{"compound": "bare Si(100), with buckled dimers (p(2×2))", "system": "one impact of a neutral 50 eV Kr atom, incident along the normal, on a line that passes 1.79 Å from Si at the top and 0.84 Å from Si 1.4 Å below the top, slab at 0 K", "method": "RPBE on r²SCAN geometries", "remark": "not checked against measurements; a longer run might end differently; not converged with the k-mesh; one trajectory, not a mean", "energy of the relaxed post-impact slab and all outgoing species at rest, relative to the initial slab plus the isolated projectile [eV]": 8.22}
{"compound": "gas-phase ligand exchange between PtHCl(CO)2 and SiH4 to form PtH2(CO)2 and SiH3Cl", "method": "PBE0-D3(BJ)//ωB97X-D3(BJ)", "remark": "not checked against measurements", "enthalpy change of the reaction at 298 K [kJ mol⁻¹]": -43.1}
{"compound": "α-cristobalite SiO2(101) with 4.9 Q³ silanols/nm²", "system": "C atom (in C12H14O3Y; bonded to H, O and 2 C) of the adsorbed product of the step O-Y(MeCp)2* + O3 → O-Y(MeCp)(MeCpO3)* (earlier: Y(MeCp)3 binds at O-H and loses MeCp as MeCpH), adsorbed at a surface density of 0.61 × 10¹⁴ per cm²", "method": "r²SCAN ΔSCF on r²SCAN+rVV10 geometries", "remark": "not checked against measurements; the product may have lower forms", "core-level C 1s binding-energy shift (relative to C bonded to H, 2 C and Y in gaseous Y(MeCp)3, C-C 1.41 Å, C-Y 2.72 Å) [eV]": 2.35, "initial-state part of the C 1s shift (relative to C bonded to H, 2 C and Y in gaseous Y(MeCp)3, C-C 1.41 Å, C-Y 2.72 Å) [eV]": 2.52, "final-state (screening) part of the C 1s shift (relative to C bonded to H, 2 C and Y in gaseous Y(MeCp)3, C-C 1.41 Å, C-Y 2.72 Å) [eV]": -0.17}
{"compound": "amorphous HfO2 sandwiched between TaN(001) electrodes with 4.8 additional O atoms/nm²", "system": "O atom (bonded to 1 Si at 1.64 Å and 2 Hf at 2.08 to 2.20 Å; bonded to the added Si; 4.3 Å into the amorphous HfO2 from the electrode's outer plane) at Si on Hf's site (3.0 Å into the amorphous HfO2 from the electrode's outer plane) in a stack", "method": "LAK ΔSCF on r²SCAN geometries", "remark": "atoms' shifts narrowly missed their lab check; one small model of the interface; the stack has a lower, rebuilt form; includes a wider rearrangement of the stack; the oxide's binding energies are probably too high", "O 1s XPS peak position in binding energy (EF = 0, calibrated to one measured peak) [eV]": 531.91}
{"compound": "gaseous P(NH2)(NHtBu)2", "system": "name: aminobis(tert-butylamino)phosphine", "method": "PBE0-D3(BJ)//ωB97X-D3(BJ)", "remark": "not checked against measurements", "vertical ionization potential [eV]": 7.63, "IP_ad [eV]": 6.59}
{"compound": "W on Mo's site beside an adatom of H in free-standing monolayer 2H-MoTe2", "method": "rev-vdW-DF2", "remark": "the same atoms are lower as another defect; a lower bound, as the guest's own compounds aren't counted; not checked against measurements", "E_form (neutral, Mo-rich, W ref. bcc W, H ref. H2 gas) [eV]": 2.17, "E_form (neutral, Te-rich, W ref. bcc W, H ref. H2 gas) [eV]": 1.64}
{"compound": "an As vacancy near the interface of pseudomorphic Al0.25Ga0.75As on GaAs(001)", "system": "6.4 Å into the GaAs from interface 1, at a site bonded to 4 Ga", "method": "HSE06", "remark": "one site in one model; this method missed its lab check", "Fermi-contact term A_iso for Ga-69, atom of highest spin density, q = 0 [MHz]": 1803.9}
{"compound": "Si(110) slab with the remaining surface sites capped by H atoms", "system": "reaction Ga(CH3)2* + H* → GaCH3* + CH4(g) (elimination from an adsorbed fragment; the group's CH3 leaves with the other site's H) at two bonded surface atoms (Ge-Ga(CH3)2 and Ge-H), 1.25 nm² surface cell", "method": "rev-vdW-DF2//r²SCAN+rVV10", "remark": "not checked against measurements", "reaction energy to the separated products [eV]": 0.52, "best-site reaction energy to the separated products [eV]": 0.45, "reaction energy to the bound products, pre-desorption [eV]": 0.37, "desorption energy of the gas-phase product [eV]": 0.15}
{"compound": "H-covered Ge(111)", "system": "reaction GeH3SiH3(g) + H* → GeH3* + SiH4(g) (exchange with a surface group; the molecule's Ge atom gives one of its own H atoms to the leaving group, and takes the surface's) at a surface Ge atom, 1.25 nm² cell", "method": "transition-state theory on ωB97M-V//r²SCAN+rVV10 with a CCSD(T) cluster correction", "remark": "not checked against measurements", "log10(rate/s⁻¹) per free site from the gas at 1 Torr, 300 °C": -8.8, "log10(rate/s⁻¹) per free site from the gas at 1 Torr, 400 °C": -7.0, "log10(rate/s⁻¹) per free site from the gas at 1 Torr, 500 °C": -5.6, "log10[k(300 °C)/s⁻¹], starting from the adsorbed state": -0.5, "log10[k(400 °C)/s⁻¹], starting from the adsorbed state": 1.5, "log10[k(500 °C)/s⁻¹], starting from the adsorbed state": 3.1}
{"compound": "tantalum hemicarbide", "space_group": "P-3m1, #164", "system": "Fe(C)", "method": "optB86b-vdW on r²SCAN geometries", "remark": "not checked against measurements", "solution energy of Fe relative to bulk Fe and diamond [eV]": 6.26}
{"compound": "nickel disilicide", "space_group": "Fm-3m, #225", "system": "dissolved K, element-rich limits at μi = μi(pure element) or where a vacancy formation energy reaches zero, other compounds neglected", "method": "PBEsol on r²SCAN geometries", "remark": "the same calculation in r2SCAN missed its lab check", "activation energy for Si-vacancy-mediated diffusion at equilibrium under Ni-rich conditions, referenced to the most stable site [eV]": 0.48, "equilibrium activation energy for diffusion by the Si vacancy mechanism, relative to its most stable site (Si-rich limit) [eV]": 1.15}
{"compound": "fluorinated m-HfO2(001) with 7.6 bridging F/nm²", "system": "surface Hf atom (bonded to 4 O and 2 F, and to Cl of the adsorbate; 1.0 Å below the adsorbate-free surface's top heavy atom; Hf-O 2.02 to 2.24 Å, Hf-F 2.08 to 2.11 Å, Hf-adsorbate Cl 2.75 Å) beside intact adsorbed AlCl3, adsorbed at a surface density of 0.95 × 10¹⁴ per cm²", "method": "HSE06 ΔSCF on r²SCAN+rVV10 geometries", "remark": "its lab check passed, but had no case like this; one of several forms of this termination; the surface is metastable, as it has a lower form; its calibration, in a metal, may not carry over; less sure for a transition metal in a compound", "EB(Hf 4f7/2) (adsorbate-free surface E_vac = 0, calibrated to one experimental line) [eV]": 23.26}